DFT results

When Fe4HfMnO8 [F-43m, #216] is calculated with MACE-MPA-0 (machine-learned potential) (remark: not the ground state; doubtful: the cell and its end members may not have kept one structure), the enthalpy of mixing ΔH_mix from the Fd-3m end members Fe2HfO4 and Fe2MnO4 is 31.26 meV atom⁻¹.